Simulation summary

When the Mg-Ni-Al compound Mg2NiAl (P6_3/mmc, #194) is calculated with HSE, the computed bandgap energy is 0.00 eV.

When CsMg2Cu2As3 (cesium magnesium copper arsenide) (Pmmm, #47) is calculated with r²SCAN, the average volume per atom is 23.4 Å^3/atom.

When NaLiRu2O6 (sodium lithium ruthenium oxide) (C2, #5) is calculated with r²SCAN, the DOS within ~0.2 eV of EF is 0.395 states/eV per atom.

When ordered SrSe0.25Te0.75 (Cmmm, #65) is calculated with DFT-LDA, the incompressibility is 44 GPa.

We ran MVS on the Mn-Cu-Cd compound Mn2CuCd (F-43m, #216) (on the lattice of Mn2CuIn) and found that its DOS within ~0.2 eV of EF is 0.521 states/eV per atom, its mean Fermi speed is 4.832 10⁵ m/s and its maximum local spin moment is 3.991 μB.

When γ-Si3N4 (+0.8% uniaxial strain along [110]) is calculated with HSE, the computed bandgap energy is 4.66 eV. As measured, unstrained Si3N4 (c (cubic), Fd-3m) has a band gap of 4.8 eV.

When the Rh-Pt-In-Sn compound Rh2Pt4In7Sn (Pm, #6) is calculated with GGA-PBEsol, the E_f is -0.34 eV per atom.

When Mn2GeSe4 (I-42m, #121) (-2.4% uniaxial strain along [001], other dimensions held) is calculated with DFT-LDA, the magnetization M is 0.00 Bohr magnetons per atom.

When PuGe (plutonium germanide) (Pnma, #62) is calculated with HSE12, the magnetization M is 2.91 Bohr magnetons per atom.

When CuInGeS3 (Ama2, #40) (on the lattice of InCuSnS3) is calculated with r²SCAN, the computed bandgap energy is 1.01 eV.

When MgCaAsO4F (C2/c, #15) is calculated with r²SCAN, the electron effective mass is 0.49 m_e.

When RbKNaSb (rubidium potassium sodium antimonide) (P6_3mc, #186) is calculated with HSEsol, the energy at which optical absorption first reaches 10 per micrometre is 1.966 eV, the R at 589 nm is 32.87 %, the refractive index n (λ = 589 nm) is 3.449, the imaginary part of the refractive index at 589 nm is 0.870, the refractive index n (λ = 193 nm) is 0.805 and the imaginary part of the refractive index at 193 nm is 0.853.

We ran GGA-PBEsol on MoCoNi2Si5 (molybdenum cobalt nickel silicide) (Imm2, #44) (+2% biaxial strain in the (100) plane, other dimensions held) and found that its DOS within ~0.2 eV of EF is 0.591 states/eV per atom, its E_strain is 13.07 meV atom⁻¹ and its direction-averaged in-plane stress σip (positive for tension) is 7.651 GPa.

We ran PET-OMAD-S (machine-learned potential) on ZnMgSe2 (Pmc21) and found that its frequency of the lowest Γ-point optical mode (negative values denote imaginary frequencies) is 44.41 cm⁻¹.

We ran optB88-vdW on the La-Ni-Al compound LaNiAl (P-6m2, #187) and found that its second-order elastic constant C44 is 11.64 GPa.

We ran r2SCAN+D3(BJ) on α-ThSi2-type LaSi2 and found that its DOS within ~0.2 eV of EF is 0.441 states/eV per atom.

We ran HSE06+D3(BJ) on ZrTeSe2 (Pm, #6) (on the lattice of ZrTeS2) and found that its DOS within ~0.2 eV of EF is 0.115 states/eV per atom.

When the Fe-Ni-Pb compound Fe2Ni9Pb (P4/mmm, #123) is calculated with HISS, the magnetization M is 1.17 Bohr magnetons per atom.

We ran r²SCAN on CuSbTe (Pmn2_1, #31) and found that its calculated density is 7.172 g/cm3, its mean nearest-neighbour (NN) spacing is 2.679 Å, its a is 4.041 Å, its lattice parameter b is 5.362 Å, its lattice parameter c is 6.687 Å and its ⟨d⟩ from the Te site to its 4 NNs is 2.752 Å.

We ran mBEEF on TaWS5 (tantalum tungsten sulfide) (C2/c, #15) and found that its average volume per atom is 21.3 Å^3/atom.

We ran SCAN on Ca10N4SeS3 (P1) and found that its electron effective mass is 0.37 m_e.

When PbCr3SnO9 (lead chromium tin oxide) (Cc, #9) is calculated with r²SCAN, the maximum local spin moment is 2.860 μB.

We ran r²SCAN on the Hf-Ir compound HfIr (P4/mmm, #123) (on the lattice of NbIr) and found that its DOS within ~0.2 eV of EF is 0.672 states/eV per atom, its mean Fermi speed is 6.987 10⁵ m/s, its Hill-averaged shear modulus GH is 70.58 GPa, its modulus of elasticity (Hill average) is 196.7 GPa, its second-order elastic constant C11 is 506.6 GPa and its second-order elastic constant C12 is 153.6 GPa.

We ran r²SCAN on CdMg5S6 (cadmium magnesium sulfide) (P3m1, #156) and found that its Hill-averaged shear modulus GH is 20.48 GPa, its modulus of elasticity (Hill average) is 55.23 GPa, its second-order elastic constant C11 is 95.07 GPa, its second-order elastic constant C12 is 46.67 GPa and its second-order elastic constant C13 is 40.24 GPa.

When BiSb5Te9 (P3m1, #156) (on the lattice of InSb5Te9) is calculated with DFT-LDA (remark: doubtful: the gap is so narrow that the bands may be crossed or inverted), the computed bandgap energy is 0.05 eV.

When the Al-Co compound Al4Co5 (I4/mmm, #139) is calculated with HSE12s (remark: doubtful), the average volume per atom is 13.2 Å^3/atom.

When ScGaAl2O6 (P-3m1) (-3% uniaxial strain along [0001]) is calculated with GGA-PBEsol, the E_strain is 7.974 meV atom⁻¹ and the uniaxial stress σ (positive in tension) is -8.212 GPa.

When the Nb-Sn compound NbSn (I4/mmm, #139) (-0.8% uniaxial strain along [001]) is calculated with GGA-PBEsol, the computed bandgap energy is 0.00 eV.

We ran r²SCAN on ZnCd7SeTe7 (R3m, #160) and found that its orientationally averaged effective hole mass (harmonic average) is 0.246 m_e.

When Fe4Se5 (iron selenide) (Cmcm, #63) is calculated with GGA-PBEsol (remark: not the ground state), the DOS within ~0.4 eV of EF is 1.023 states/eV per atom, the degree of spin polarisation around EF is -36.64 % and the maximum local spin moment is 2.264 μB.

When the Ti-Mn-Fe compound TiMn2Fe5 (I4/mmm, #139) (+3% biaxial strain in the (001) plane) is calculated with r²SCAN (remark: doubtful), the DOS within ~0.2 eV of EF is 0.763 states/eV per atom, the degree of spin polarisation around EF is -47.49 %, the maximum local spin moment is 3.626 μB, the E_strain is 9.225 meV atom⁻¹ and the direction-averaged in-plane stress σip (positive for tension) is 3.468 GPa.

When C18H16N2O4 (P-1, #2) is calculated with DD-RSH-CAM, the computed bandgap energy is 4.85 eV.